{"compound": "Ba2CrTaO6 (barium chromium tantalum oxide)", "space_group": "P63/mmc, #194", "method": "Boltzmann equation in r2SCAN+U", "share of the lattice thermal conductivity that is tunnelling between modes at 300 K by the Boltzmann equation in r2SCAN+U [%]": 7.85, "mean width of the phonons, as a share of their frequency, at 300 K by the Boltzmann equation in r2SCAN+U [%]": 1.30}
{"compound": "CoAs2O6", "space_group": "P-31m, #162", "method": "Boltzmann equation in r2SCAN+U", "share of the lattice thermal conductivity that is tunnelling between modes at 300 K by the Boltzmann equation in r2SCAN+U [%]": 1.24, "mean width of the phonons, as a share of their frequency, at 300 K by the Boltzmann equation in r2SCAN+U [%]": 0.87}
{"compound": "Mn7(PO4)6", "space_group": "P-1, #2", "method": "Boltzmann equation in r2SCAN+U", "share of the lattice thermal conductivity that is tunnelling between modes at 300 K by the Boltzmann equation in r2SCAN+U [%]": 49.00, "mean width of the phonons, as a share of their frequency, in r2SCAN+U at 300 K [%]": 5.0}
{"compound": "Na3Fe(PO4)2", "space_group": "C2/c", "method": "Boltzmann equation in r2SCAN+U", "share of the lattice thermal conductivity that is tunnelling between modes at 300 K by the Boltzmann equation in r2SCAN+U [%]": 36.13, "mean width of the phonons, as a share of their frequency, at 300 K by the Boltzmann equation in r2SCAN+U [%]": 4.21}
{"compound": "Mn3V2O8", "space_group": "Cmce", "method": "Boltzmann equation in r2SCAN+U", "share of the lattice thermal conductivity that is tunnelling between modes at 300 K by the Boltzmann equation in r2SCAN+U [%]": 11.62, "mean width of the phonons, as a share of their frequency, at 300 K by the Boltzmann equation in r2SCAN+U [%]": 2.81}
{"compound": "Ca3Mn2O7 (calcium manganese oxide)", "space_group": "Cmc21, #36", "method": "Boltzmann equation in r2SCAN+U", "share of the lattice thermal conductivity that is tunnelling between modes at 300 K by the Boltzmann equation in r2SCAN+U [%]": 15.51, "mean width of the phonons, as a share of their frequency, at 300 K by the Boltzmann equation in r2SCAN+U [%]": 2.25}
{"compound": "AgNiF5", "space_group": "C2/c", "method": "Boltzmann equation in r2SCAN+U", "share of the lattice thermal conductivity that is tunnelling between modes at 300 K by the Boltzmann equation in r2SCAN+U [%]": 23.15, "mean width of the phonons, as a share of their frequency, in r2SCAN+U at 300 K [%]": 5.9}
{"compound": "Cu11Mn13O32 (copper manganese oxide)", "space_group": "C2/m, #12", "method": "Boltzmann equation in r2SCAN+U", "share of the lattice thermal conductivity that is tunnelling between modes at 300 K by the Boltzmann equation in r2SCAN+U [%]": 15.00, "mean width of the phonons, as a share of their frequency, at 300 K by the Boltzmann equation in r2SCAN+U [%]": 2.10}
{"compound": "MgNiSiO4 olivine", "method": "Boltzmann equation in r2SCAN+U", "share of the lattice thermal conductivity that is tunnelling between modes at 300 K by the Boltzmann equation in r2SCAN+U [%]": 4.00, "mean width of the phonons, as a share of their frequency, at 300 K by the Boltzmann equation in r2SCAN+U [%]": 1.30}
{"compound": "Li4CrSbO6", "space_group": "C2", "method": "Boltzmann equation in r2SCAN+U", "share of the lattice thermal conductivity that is tunnelling between modes at 300 K by the Boltzmann equation in r2SCAN+U [%]": 13.93, "mean width of the phonons, as a share of their frequency, at 300 K by the Boltzmann equation in r2SCAN+U [%]": 5.40}
{"compound": "Mn2Te3O8", "space_group": "C2/c, #15", "method": "Boltzmann equation in r2SCAN+U", "share of the lattice thermal conductivity that is tunnelling between modes at 300 K by the Boltzmann equation in r2SCAN+U [%]": 21.13, "mean width of the phonons, as a share of their frequency, at 300 K by the Boltzmann equation in r2SCAN+U [%]": 3.52}
{"compound": "VB2O4", "space_group": "C2/c", "method": "Boltzmann equation in r2SCAN+U", "share of the lattice thermal conductivity that is tunnelling between modes at 300 K by the Boltzmann equation in r2SCAN+U [%]": 0.82, "mean width of the phonons, as a share of their frequency, in r2SCAN+U at 300 K [%]": 0.5}
{"compound": "cubic perovskite RbUO3", "method": "Boltzmann equation in r2SCAN+U", "share of the lattice thermal conductivity that is tunnelling between modes at 300 K by the Boltzmann equation in r2SCAN+U [%]": 3.07, "mean width of the phonons, as a share of their frequency, in r2SCAN+U at 300 K [%]": 2.1}
{"compound": "Cu3VO6 (copper vanadium oxide)", "space_group": "Cmc21, #36", "method": "Boltzmann equation in r2SCAN+U", "share of the lattice thermal conductivity that is tunnelling between modes at 300 K by the Boltzmann equation in r2SCAN+U [%]": 33.42, "mean width of the phonons, as a share of their frequency, in r2SCAN+U at 300 K [%]": 7.0}
{"compound": "hexagonal CoO", "method": "Boltzmann equation in r2SCAN+U", "share of the lattice thermal conductivity that is tunnelling between modes at 300 K by the Boltzmann equation in r2SCAN+U [%]": 0.13, "mean width of the phonons, as a share of their frequency, in r2SCAN+U at 300 K [%]": 0.7}
{"compound": "CrVO3 (chromium vanadium oxide)", "space_group": "R3c, #161", "method": "Boltzmann equation in r2SCAN+U", "share of the lattice thermal conductivity that is tunnelling between modes at 300 K by the Boltzmann equation in r2SCAN+U [%]": 1.00, "mean width of the phonons, as a share of their frequency, in r2SCAN+U at 300 K [%]": 0.7}
{"compound": "LiNiTiO4", "space_group": "C2/c", "method": "Boltzmann equation in r2SCAN+U", "share of the lattice thermal conductivity that is tunnelling between modes at 300 K by the Boltzmann equation in r2SCAN+U [%]": 7.16, "mean width of the phonons, as a share of their frequency, in r2SCAN+U at 300 K [%]": 2.8}
{"compound": "mullite-type Bi2Fe4O9", "method": "Boltzmann equation in r2SCAN+U", "share of the lattice thermal conductivity that is tunnelling between modes at 300 K by the Boltzmann equation in r2SCAN+U [%]": 12.23, "mean width of the phonons, as a share of their frequency, in r2SCAN+U at 300 K [%]": 3.0}
{"compound": "GdMoO4F", "space_group": "P21/c, #14", "method": "Boltzmann equation in r2SCAN+U", "share of the lattice thermal conductivity that is tunnelling between modes at 300 K by the Boltzmann equation in r2SCAN+U [%]": 17.00, "mean width of the phonons, as a share of their frequency, at 300 K by the Boltzmann equation in r2SCAN+U [%]": 3.40}
{"compound": "perovskite CaMnO3", "space_group": "Pnma, #62", "method": "Boltzmann equation in r2SCAN+U", "share of the lattice thermal conductivity that is tunnelling between modes at 300 K by the Boltzmann equation in r2SCAN+U [%]": 7.56, "mean width of the phonons, as a share of their frequency, at 300 K by the Boltzmann equation in r2SCAN+U [%]": 1.62}
{"compound": "Mg3Nb2O8 (magnesium niobium oxide)", "space_group": "C2/c, #15", "method": "Boltzmann equation in r2SCAN+U", "share of the lattice thermal conductivity that is tunnelling between modes at 300 K by the Boltzmann equation in r2SCAN+U [%]": 12.00, "ratio of the best direction's lattice thermal conductivity to the worst's at 300 K by the Boltzmann equation in r2SCAN+U": 1.49, "lattice thermal conductivity in its worst direction at 300 K by the Boltzmann equation in r2SCAN+U [W/(m K)]": 4.61, "mean width of the phonons, as a share of their frequency, at 300 K by the Boltzmann equation in r2SCAN+U [%]": 1.70, "mean lattice thermal conductivity in r2SCAN+U at 300 K [W/(m K)]": 5.59}
{"compound": "Bi3FeO7 (bismuth iron oxide)", "space_group": "P21, #4", "method": "Boltzmann equation in r2SCAN+U", "share of the lattice thermal conductivity that is tunnelling between modes at 300 K by the Boltzmann equation in r2SCAN+U [%]": 20.68, "mean width of the phonons, as a share of their frequency, at 300 K by the Boltzmann equation in r2SCAN+U [%]": 3.46}
{"compound": "Ba3Mn2O8 (barium manganese oxide)", "space_group": "R-3m, #166", "method": "Boltzmann equation in r2SCAN+U", "share of the lattice thermal conductivity that is tunnelling between modes at 300 K by the Boltzmann equation in r2SCAN+U [%]": 32.00, "mean width of the phonons, as a share of their frequency, at 300 K by the Boltzmann equation in r2SCAN+U [%]": 7.20}
{"compound": "NiSn(BO3)2", "space_group": "R-3, #148", "method": "Boltzmann equation in r2SCAN+U", "share of the lattice thermal conductivity that is tunnelling between modes at 300 K by the Boltzmann equation in r2SCAN+U [%]": 1.26, "mean width of the phonons, as a share of their frequency, at 300 K by the Boltzmann equation in r2SCAN+U [%]": 0.86}
{"compound": "Na2CuF4 (sodium copper fluoride)", "space_group": "P21/c, #14", "method": "Boltzmann equation in r2SCAN+U", "share of the lattice thermal conductivity that is tunnelling between modes at 300 K by the Boltzmann equation in r2SCAN+U [%]": 21.62, "mean width of the phonons, as a share of their frequency, at 300 K by the Boltzmann equation in r2SCAN+U [%]": 5.29}
{"compound": "Y2MnFeO6 (yttrium manganese iron oxide)", "space_group": "P21/c, #14", "method": "Boltzmann equation in r2SCAN+U", "share of the lattice thermal conductivity that is tunnelling between modes at 300 K by the Boltzmann equation in r2SCAN+U [%]": 14.99, "mean width of the phonons, as a share of their frequency, in r2SCAN+U at 300 K [%]": 2.9}
{"compound": "MgCoTi(AsO4)3", "space_group": "R3c", "method": "Boltzmann equation in r2SCAN+U", "share of the lattice thermal conductivity that is tunnelling between modes at 300 K by the Boltzmann equation in r2SCAN+U [%]": 34.27, "mean width of the phonons, as a share of their frequency, at 300 K by the Boltzmann equation in r2SCAN+U [%]": 3.95}
{"compound": "MnCr2O4 (manganese chromium oxide)", "space_group": "Fd-3m, #227", "method": "Boltzmann equation in r2SCAN+U", "share of the lattice thermal conductivity that is tunnelling between modes at 300 K by the Boltzmann equation in r2SCAN+U [%]": 1.49, "mean width of the phonons, as a share of their frequency, at 300 K by the Boltzmann equation in r2SCAN+U [%]": 0.51}
{"compound": "CrUO4 (chromium uranium oxide)", "space_group": "Pbcn, #60", "method": "Boltzmann equation in r2SCAN+U", "share of the lattice thermal conductivity that is tunnelling between modes at 300 K by the Boltzmann equation in r2SCAN+U [%]": 2.46, "mean width of the phonons, as a share of their frequency, in r2SCAN+U at 300 K [%]": 0.9}
{"compound": "perovskite YCrO3", "method": "Boltzmann equation in r2SCAN+U", "share of the lattice thermal conductivity that is tunnelling between modes at 300 K by the Boltzmann equation in r2SCAN+U [%]": 3.93, "mean width of the phonons, as a share of their frequency, in r2SCAN+U at 300 K [%]": 1.4}
{"compound": "Ni4B2S6O25", "space_group": "P-3", "method": "Boltzmann equation in r2SCAN+U", "share of the lattice thermal conductivity that is tunnelling between modes at 300 K by the Boltzmann equation in r2SCAN+U [%]": 11.87, "mean width of the phonons, as a share of their frequency, in r2SCAN+U at 300 K [%]": 2.4}
{"compound": "La3Mo2O10 (lanthanum molybdenum oxide)", "space_group": "P1, #1", "method": "Boltzmann equation in r2SCAN+U", "share of the lattice thermal conductivity that is tunnelling between modes at 300 K by the Boltzmann equation in r2SCAN+U [%]": 16.84, "mean width of the phonons, as a share of their frequency, at 300 K by the Boltzmann equation in r2SCAN+U [%]": 2.97}